Computed values

When TiTaNbN3 (Imm2) is calculated with GGA-PBEsol, the heat of formation is -1.45 eV atom⁻¹.

When 2H-GaSb is calculated with GGA-PBEsol, the heat of formation is -0.11 eV atom⁻¹. Measurements on GaSb (F-43m) find a formation enthalpy of -41.8 kJ/mol, or -0.217 eV/atom (298 K).

When VW2MoSi8 (P2/m) is calculated with GGA-PBE, the atomic volume is 13.5 Å^3/atom.

When TaMo3N4 (P2/m) is calculated with r²SCAN, the atomic volume is 10.2 Å^3/atom.